Compound	Space group	Functional	Elastic constant (C44) [GPa]	Elastic constant (C55) [GPa]	Elastic constant (C66) [GPa]	Elastic constant (C15) [GPa]	Elastic constant (C25) [GPa]	Elastic constant (C35) [GPa]
Li5SbO5	No. 12	r2SCAN	58.5	56.0	91.1	3.1	15.1	-10.2